First-principles data

amorphous In-Ga-Zn oxide (In:Ga:Zn = 3:1:1), In atom (bonded to 5 O; 2.72 Å from the defect) at interstitial H (charge +1; as a hydroxyl; nearest metals Ga at 2.4 Å, In at 2.6 Å, In at 2.7 Å, Zn at 2.8 Å and In at 3.0 Å) by r²SCAN (remark: not checked against measurements; a learned potential made the glass; without the cell's charged background, about 0.2 eV higher per unit of positive charge; with the core hole its sign may differ) => initial-state In 1s binding-energy shift (relative to its element's mean in the defect-free film) 0.53 eV, initial-state In 1s binding-energy shift (relative to the same atom without the defect) 0.21 eV
a-InGaZnO (In:Ga:Zn = 1:1:2), In atom (bonded to 6 O; 2.76 Å from the defect) at an O vacancy holding two H (charge +2; as one H on metal and a hydroxyl; the missing O was bonded to 1 Ga and 2 Zn; nearest metals Ga at 1.9 Å, Zn at 2.0 Å, Zn at 2.5 Å, Ga at 3.3 Å and Zn at 3.4 Å) by r²SCAN (remark: not checked against measurements; a learned potential made the glass; without the cell's charged background, about 0.2 eV higher per unit of positive charge; with the core hole its sign may differ) => initial-state In 1s binding-energy shift (relative to its element's mean in the defect-free film) -0.22 eV, initial-state In 1s binding-energy shift (relative to the same atom without the defect) -0.02 eV
a-InGaZnO (In:Ga:Zn = 4:1:1), In atom (bonded to 5 O; to 6 O without the defect; 2.70 Å from the defect) at an O vacancy holding one H (charge -1; as H on metal; the missing O was bonded to 4 In; nearest metals In at 1.9 Å, In at 1.9 Å, In at 2.2 Å, In at 2.7 Å and In at 3.9 Å) by r²SCAN (remark: not checked against measurements; a learned potential made the glass; it may ionize in a larger cell; metals trap two of the electrons, and in HSE06 such forms are almost never as stable as charge +1; without the cell's charged background, about 0.2 eV higher per unit of positive charge; with the core hole its sign may differ) => initial-state In 1s binding-energy shift (relative to its element's mean in the defect-free film) -0.19 eV, initial-state In 1s binding-energy shift (relative to the same atom without the defect) 0.12 eV
amorphous InZnO_x (In/Zn = 2/1), In atom (bonded to 5 O; 3.36 Å from the defect) at an O vacancy (charge 0; the missing O was bonded to 3 In; nearest metals In at 1.3 Å, In at 1.7 Å, In at 3.4 Å, Zn at 3.5 Å and In at 3.5 Å) by r²SCAN (remark: not checked against measurements; a learned potential made the glass; the structure isn't a minimum in HSE06; it may ionize in a larger cell; includes a lasting rearrangement of the glass; with the core hole its sign may differ) => initial-state In 1s binding-energy shift (relative to its element's mean in the defect-free film) -0.17 eV, initial-state In 1s binding-energy shift (relative to the same atom without the defect) -0.03 eV
amorphous InGaO_x (In/Ga = 1/2), In atom (bonded to 6 O; 3.13 Å from the defect) at interstitial H (charge -1; as a hydroxyl; nearest metals Ga at 2.5 Å, Ga at 2.6 Å, In at 2.9 Å, In at 3.1 Å and Ga at 3.3 Å) by r²SCAN (remark: not checked against measurements; a learned potential made the glass; it may ionize in a larger cell; metals trap two of the electrons, and in HSE06 such forms are almost never as stable as charge +1; without the cell's charged background, about 0.2 eV higher per unit of positive charge; with the core hole its sign may differ) => initial-state In 1s binding-energy shift (relative to its element's mean in the defect-free film) 0.00 eV, initial-state In 1s binding-energy shift (relative to the same atom without the defect) 0.17 eV
amorphous InGaO_x (In/Ga = 3/1), In atom (bonded to 6 O; 3.84 Å from the defect) at interstitial H (charge +1; as a hydroxyl; nearest metals Ga at 2.5 Å, In at 2.6 Å, In at 2.9 Å, In at 3.0 Å and In at 3.1 Å) by r²SCAN (remark: not checked against measurements; a learned potential made the glass; without the cell's charged background, about 0.2 eV higher per unit of positive charge; with the core hole its sign may differ) => initial-state In 1s binding-energy shift (relative to its element's mean in the defect-free film) 0.10 eV, initial-state In 1s binding-energy shift (relative to the same atom without the defect) 0.18 eV
amorphous In-Ga-Zn oxide (In:Ga:Zn = 3:2:1), In atom (bonded to 5 O and 1 H; to 6 O without the defect; 1.92 Å from the defect) at an O vacancy holding two H (charge 0; as two H on metals; the missing O was bonded to 2 In and 2 Ga; nearest metals Ga at 1.6 Å, Ga at 1.9 Å, In at 2.9 Å, In at 3.4 Å and In at 3.5 Å) by r²SCAN (remark: not checked against measurements; a learned potential made the glass; includes a lasting rearrangement of the glass; with the core hole its sign may differ) => initial-state In 1s binding-energy shift (relative to its element's mean in the defect-free film) 0.78 eV, initial-state In 1s binding-energy shift (relative to the same atom without the defect) 0.65 eV
amorphous InGaO_x (In/Ga = 2/1), In atom (bonded to 6 O; 2.51 Å from the defect) at interstitial H (charge +1; as a hydroxyl; nearest metals In at 2.5 Å, In at 2.5 Å, In at 2.6 Å, In at 2.9 Å and Ga at 3.0 Å) by r²SCAN (remark: not checked against measurements; a learned potential made the glass; without the cell's charged background, about 0.2 eV higher per unit of positive charge; with the core hole its sign may differ) => initial-state In 1s binding-energy shift (relative to its element's mean in the defect-free film) 0.05 eV, initial-state In 1s binding-energy shift (relative to the same atom without the defect) 0.12 eV